[harmonic transition-state theory on rev-vdW-DF2] the reaction CH3CHCH* → CH2CHCH* + H* on Si-terminated IrSi(011) (axes b < a < c) (remark: this method missed its lab check on barriers): log10 of the forward rate constant in s⁻¹ at 200 °C = 4.0, log10 of the forward rate constant in s⁻¹ at 300 °C = 5.7, log10 of the forward rate constant in s⁻¹ at 400 °C = 6.8, common logarithm of the rate constant of the back reaction in s⁻¹ per site, at 300 °C and unit coverages = 3.3
[ωB97M-V//ωB97X-D3(BJ)] gas-phase dissociative ionization e⁻ + Si(NH2)(OMe)2 → Si(OMe)2 + NH2⁺ + 2 e⁻ (remark: not checked against measurements): thermochemical threshold at 0 K = 13.40 eV
[LC-ωPBE-D3(BJ)/SMD//B3LYP-D4 with no outer waters and a literature proton hydration energy] dissociation step [Ni(HO2)(H2O)5]⁺ = [Ni(HO2)(OH)(H2O)4] + H⁺ (aqueous), ligand, in any protonation state: peroxide (remark: the same calculation in ωB97M-V/SMD missed its lab check; the method's mean absolute error on like measurements is 4.1 log units): −log K_a at 25 °C = 13.2
[B2GP-PLYP-D3(BJ)//ωB97X-D3(BJ)] electron-impact fragmentation of GaH(OH)2 gas into the cation Ga(OH)2⁺ and the atomic anion H⁻ (remark: not checked against measurements): thermochemical threshold at 0 K = 10.55 eV
[HSE06] α-quartz SiO2, Ge-for-Si substitution paired with a C-for-O substitution (GeSi–CO), charge -1, spin 1/2, about C1 symmetry, nucleus: Ge with 3 O at 1.78 Å and 1 C at 1.82 Å, part of the defect, 1.82 Å from the atom with the most spin (remark: the isotropic part lacks core polarization): isotropic hyperfine coupling A_iso of the ⁷³Ge nucleus = 29.4 MHz, anisotropic ⁷³Ge hyperfine coupling constant b (A∥ = a + 2b) = -1.92 MHz
[HSE06 on r2SCAN geometries] amorphous Ga-Zn oxide (Ga:Zn = 5:1), O atom (bonded to 3 Ga; 2.82 Å from the defect) at an O vacancy (charge +2; the missing O was bonded to 3 Ga and 1 Zn; nearest metals Ga at 1.9 Å, Zn at 2.4 Å, Ga at 2.4 Å, Ga at 2.5 Å and Ga at 3.2 Å) (remark: such values missed their lab check; a learned potential made the glass): C_Q(¹⁷O) = 5.44 MHz
[HSE06] SiO2-covered Si(110) (model #2), O atom (bonded to 2 Si at 1.64 Å with an angle of 128°; 3.6 Å from the defect's centre; 3.1 Å into the amorphous SiO2 from the interface) at a Si dangling bond (backed by three O) (charge 0; spin moment 1 μB; 3.5 Å into the amorphous SiO2 from the interface) in a stack (remark: one small model of the interface): q_IAO(O) in the ground state = -0.91 e
[r2SCAN] Ir (Fm-3m), interstitial Cl, under 1 bar of Cl2, if no compound forms (remark: not checked against measurements; the small cell strains the interstitial, raising its energy): log₁₀ solubility of Cl (Cl/host atomic ratio) at 100 °C = -117.4, log₁₀ solubility of Cl (Cl/host atomic ratio) at 400 °C = -67.3, log₁₀ solubility of Cl (Cl/host atomic ratio) at 800 °C = -44.1